Calculated properties

Crystal & Case & Functional & Remark & Unit-cell parameter a [Å] & Cell parameter b [Å] & Unit-cell dimension along the c axis [Å] \\
\hline
Pca2₁ Hf$_{0.5}$Zr$_{0.5}$O$_2$ with an uncompensated oxygen-vacancy concentration of 4.69% of the O sublattice & stress-free, one quasi-random Hf16Zr16O61 cell & r2SCAN & not checked against measurements & 5.260 & 5.053 & 5.050 \\